First-principles data

La<sub>2</sub>Be<sub>2</sub>GaGe (No. 186) | r²SCAN | bulk modulus: 75 GPa
Ba<sub>3</sub>Mo<sub>2</sub>O<sub>8</sub> (No. 5) | r2SCAN+U | bulk modulus: 58 GPa
LiCuS (No. 216) | r2SCAN+rVV10 | bulk modulus: 76 GPa
La<sub>2</sub>CuO<sub>4</sub> (No. 64) | r2SCAN+U | bulk modulus: 134 GPa [measured: bulk modulus = 135 GPa (orthorhombic, powder, neutron diffraction)]